Simulation summary

Task: estimate the harmonic transition-state theory on r2SCAN+rVV10//rev-vdW-DF2 result for Mo(C6H6)2* → Mo(C6H6)* + C6H6* on Mo(110) precovered with 4.6 H atoms/nm² (1.75 nm² of surface per periodic cell) (remark: the same calculation in rev-vdW-DF2 missed its lab check on clean surfaces' barriers; a lower path, on which other bonds change too, may exist; the path may rise further; only an estimate, as no saddle converged; may be too fast, as any rise to the separated fragments isn't counted).
Answer: log10 of the forward rate constant in s⁻¹ (200 °C) 0.4, log10 of the forward rate constant in s⁻¹ (300 °C) 2.4 and log10 of the forward rate constant in s⁻¹ (400 °C) 3.9

Q: What does harmonic transition-state theory on rev-vdW-DF2 give for the reaction CCHC(C)CH(C)O* → CCHC(C)CHC* + O* on Ru(10-11) (remark: this method missed its lab check on barriers)?
A: The log10 of the forward rate constant in s⁻¹ (200 °C) is 10.8, the log10 of the forward rate constant in s⁻¹ (300 °C) is 11.2, the log10 of the forward rate constant in s⁻¹ (400 °C) is 11.5 and the log10 of the backward rate constant in s⁻¹ (300 °C, per site at unit coverages) is -3.8.